monoclinic HfO2 [P21/c], Lu on Hf's site next to S on O's site, charge 0, spin 1/2, on the O site with 3 Hf at a mean 2.08 Å, about C1 symmetry, nucleus: O with 3 Hf at 2.06 to 2.23 Å and 1 S at 2.35 Å, 2.35 Å from the atom with the most spin by r2SCAN on HSE06 geometries (remark: this charge is never the stable one) => nuclear quadrupole coupling constant of ¹⁷O -3.02 MHz, Voronoi spin population of the atom 0.269 electrons